Calculated properties

| Compound | Symmetry | Case | Theory | Remark | Result |
|---|---|---|---|---|---|
| O diffusion along the coincidence interface of Cu(111) with Al-terminated wurtzite AlN(0001) | - | 13:9 coincidence cell, rotation angle 13.9°, AlN strained by -2.2% and -2.2% | DFT-r2SCAN | this method missed its lab check; an idealized interface | activation energy including any defect formation (along [-101]) 0.73 eV; activation energy including any defect formation (along [1-21]) 0.73 eV; activation energy in the easiest direction minus the bulk's 0.13 eV; activation energy in the easiest direction minus the bulk's, plus the segregation energy -2.60 eV |
| short-circuited Mo(110)/Pca2_1-HfO2(001)/Mo(110) heterostructure | - | 8 cation planes thick, bcc Mo strained to fit the film, abrupt single-domain model, polarization counted from cubic fluorite, with 1/2 O added for each outermost cation at its top interface, polarized away from the top interface | HSE06 band edges on the r²SCAN+rVV10 line-up | this method missed its lab check | electron barrier (interface that the polarization points away from) 2.19 eV; electron barrier (interface that the polarization points toward) 2.81 eV; hole barrier (interface that the polarization points away from) 3.98 eV; hole barrier (interface that the polarization points toward) 3.35 eV |
| bare cubic TaN(100), distorted | - | Al atom (bonded to O and 2 C, and to N of the surface) of intact adsorbed AlMe2(OiPr), coverage 0.65 per nm² | RPBE ΔSCF on r²SCAN+rVV10 geometries | its lab check passed, but had no case like this; the thin slab distorts; the surface is metastable, as it has a lower form; the slab is probably too thin, so it may be 0.4 eV off; its calibration, in a metal, may not carry over | core-level Al 2p3/2 binding energy (from the Fermi level, calibrated to one measured line) 74.06 eV |
| fully Cl-covered Si(111) (one terminal Cl per top Si) | - | O atom (in O2Ru; bonded to Ru, and to Si of the surface) of reacted RuO4 (split into ClO2Ru (with Cl from the slab, on Si) and 2 × O (on Si)), adsorbate coverage of 0.87 per nm² | HSE06 ΔSCF on r²SCAN+rVV10 geometries | not checked against measurements; other products may be lower; less sure, as electrons probably drifted into a level that the hole pulls down | core-level O 1s binding-energy shift (relative to O bonded to Ru in gaseous RuO4) -2.82 eV |
| Si2Cl6 adsorbed on fluorinated rutile TiO2(110), with 5.2 terminal F and 5.2 bridging F per nm² | - | coverage 0.87 per nm², intact | RPBE-D3//r²SCAN+rVV10 | not checked against measurements; depends on the slab's thickness; the surface is metastable, as it has a lower form; at best metastable, as a reacted form is lower in r2SCAN+rVV10 | adsorption energy (negative if bound) -0.44 eV |
| bilayer of GaSe-type GaInSe2 (Se-In-Ga-Se from the bottom) on SnSe2 in AbC BccB stacking | - | stacking notation starts at the bottom, capitals mark anions, common in-plane lattice imposed on the layers | DFT (LDA) | not checked against measurements | valence band maximum relative to the vacuum above -5.742 eV; conduction band minimum relative to the vacuum above -5.190 eV |
| reaction SiH4* + F* → SiH3* + HF* on Si-terminated IrSi(011) (axes b < a < c) precovered with 5.1 F per nm² | - | surface cell area 1.57 nm² | optB88-vdW//rev-vdW-DF2 | the same calculation in rev-vdW-DF2 missed its lab check on clean surfaces' barriers; the barrier may be too high, as the path starts above the reactants' lowest state; DFT didn't follow the whole path | reverse activation barrier from the separately adsorbed products 2.16 eV |
| H loss from SiH2I2* to form SiHI2* and H* on the Si-terminated (111) facet of C54-type TiSi2 already bearing 5.9 I adatoms per nm² | - | surface cell area 1.36 nm² | RPBE//rev-vdW-DF2 | not checked against measurements; the surface itself rearranges; the layer rearranges into a higher form than its reference, and a lower one may exist; the layer has a lower arrangement that the search missed | reaction energy (each species adsorbed separately) 0.90 eV |
| W(110) (clean) | - | band of the up-and-down vibration of H bonded to three W (mixed with the in-plane vibration of H bonded to three W; one mode per cell) at the reacting site after the step aniline → NHPh* + H* (aniline dissociates at a bond to H), cell area 1.1 nm² | rev-vdW-DF2 | not checked against measurements; the product may have lower forms | infrared intensity (per cell, field normal to the surface) 0.7 km/mol |
| Cl-covered Ge(001)-2×1 | - | reaction GeH2(g) + Cl* → GeH2Cl* (insertion in a surface bond) at a surface Sn atom next to Ge, 2.56 nm² surface cell | rev-vdW-DF2//r²SCAN+rVV10 | not checked against measurements | adsorption energy before reaction (negative if bound) -1.33 eV; reaction energy (from the separated reactants to the product) -2.09 eV |
| grain boundary diffusion of Co along the Σ5 (310)[001] symmetric tilt grain boundary in fcc Cu | - | - | DFT-r2SCAN | this method missed its lab check | activation energy including any defect formation (along [001]) 0.85 eV; activation energy including any defect formation (along [1-30]) 1.21 eV; activation energy in the easiest direction minus the bulk's -1.14 eV; activation energy in the easiest direction minus the bulk's, plus the segregation energy -1.24 eV |
| the product complex of the gas-phase ligand exchange NbCl5 + Ga(CH3)3 → Nb(CH3)Cl4 + Ga(CH3)2Cl | - | singlet | PW6B95-D3(BJ)//ωB97X-D3(BJ) | not checked against measurements | enthalpy at 298 K relative to the separated reactants -91.8 kJ/mol |
| Cl_O defect in a-In-Ga-O (In/Ga = 3/1) | - | O site, d(O–In) = 2.15, 2.16, 2.17, 2.21 Å in the pristine structure | DFT-HSE06 | a learned potential made the glass; not checked against measurements; one site in one model; includes a lasting rearrangement of the glass | reaction energy of filling the O vacancy (negative if favourable) (from ½Cl2, charge 0 when empty and +1 when filled, Fermi level at the conduction band minimum) -2.13 eV; reaction energy of filling the O vacancy (negative if favourable) (from ½Cl2, charge +2 when empty and +1 when filled, Fermi level at the conduction band minimum) -2.09 eV |
| Si vacancy with added 3 H near the interface of nitrided SiO2 on 4H-SiC(11-20) | - | d = 2.2 Å into 4H-SiC from interface 1 | DFT-HSE06 | one site in one model; a nearby site is lower; a lower state of another sort isn't counted; not checked against measurements | binding energy (positive if bound) relative to 3 separate atoms of interstitial H 6.8 Å into the 4H-SiC (Fermi level at the CBM of 4H-SiC) 8.08 eV |
| α-cristobalite SiO2(101) surface with 4.9 single silanol groups per nm² | - | band of the bend of OH bonded to Si (mixed with the Si-O stretch of OH bonded to Si; one mode per cell) at the reacting site after the step O-HfCl3* + H2Se → O-HfCl2(SeH)* + HCl (earlier: HfCl4 binds at O-H and loses Cl as HCl), cell area 1.6 nm² | HSE06-D3(BJ) | such values missed their lab check in r2SCAN+rVV10; the product may have lower forms | harmonic wavenumber 1012 cm-1 |
| GaN(10-10) (clean surface) | - | etch step ClF3(g) → ClF (on 1 N) + 2 F (each on 1 Ga) (ClF3 breaking its Cl-F bond), 0.99 nm² surface cell | rev-vdW-DF2//r²SCAN+rVV10 | not checked against measurements; the path was followed in a higher electronic state | reaction energy (from the separated reactants to the product) -4.35 eV |
| bare Ru(0001) | - | C atom (bonded to 3 H and C; one of 8 alike) of intact adsorbed Hf(OiPr)4, coverage 0.63 per nm² | PBEsol ΔSCF on r²SCAN+rVV10 geometries | its lab check passed, but had no case like this | core-level C 1s binding energy (from the Fermi level, calibrated to one measured line) 284.39 eV |
| cubic GaAs | - | interstitial arsenic (As(i)), spin state with total moment 0 μB for defect charge +1 and 1 μB for defect charge 0, metastable form of the defect at charge +1 | HISS | such values missed their lab check | vertical emission energy if radiative (electron capture at charge +1) 1.05 eV; vertical photoionization energy (electron release from charge 0) 1.51 eV; vertical emission energy if radiative (hole capture at charge 0) 0.21 eV; vertical photoionization energy (hole release from charge +1) 0.67 eV |
| TiAl | P4/mmm | L1_0, shear on (001) along [110] with the remaining stress components relaxed to zero | DFT-PBEsol | the same calculation in r2SCAN missed its lab check; in r2SCAN an instability sets in before the peak | ideal shear strength (first peak of the true stress) 16.8 GPa |
| HfH(NH2)Cl2* dissociation into HfHCl2* and NH2* on the Hf/N-terminated HfN(100) surface | - | - | RPBE//rev-vdW-DF2 | this method puts whole depositions too far uphill | reaction energy (each species adsorbed separately) 1.19 eV |
| RhCp(CO)2 adsorbed on Rh(211) precovered with 11.2 H per nm² | - | surface cell area 1.78 nm² | RPBE//rev-vdW-DF2 | the same calculation in rev-vdW-DF2 missed its lab check on clean surfaces; an adsorbate's ring lies on the surface, and has nearly left its metal | adsorption energy (negative if bound) -1.20 eV |
| transition state for the gas-phase protolysis reaction TiBr3Cl + HCl → TiBr2Cl2 + HBr | - | singlet-state reaction | ωB97X-D3(BJ) | - | H-Br distance (forming bond) 1.68 Å; H-Br Mayer bond order (forming bond) 0.45 |
| Co(Me-amd)2 adsorbed on Co/Si-terminated CoSi(100) precovered with 3.8 I per nm² | - | 1.56 nm² cell, Me-amd: N,N'-dimethylacetamidinate | rev-vdW-DF2 | this method missed its lab check on clean surfaces; the search may have missed a lower arrangement of the layer | adsorption energy (negative if bound) -4.78 eV; change in adsorption energy from the clean surface (positive if weaker) 0.07 eV |
| amorphous In-Ga-Zn oxide (In:Ga:Zn = 2:1:3) | - | O atom (bonded to 2 In and 1 Zn; to 3 In and 1 Zn without the defect; 3.09 Å from the defect) at interstitial H (charge -1; as H on metal; nearest metals Zn at 1.7 Å, In at 1.9 Å, Zn at 2.9 Å, Zn at 3.4 Å and Ga at 3.5 Å) | HSE06 on r²SCAN geometries | such values missed their lab check; a learned potential made the glass; usually not the lowest form at this charge; includes a lasting rearrangement of the glass | quadrupole coupling C_Q of ¹⁷O 3.75 MHz |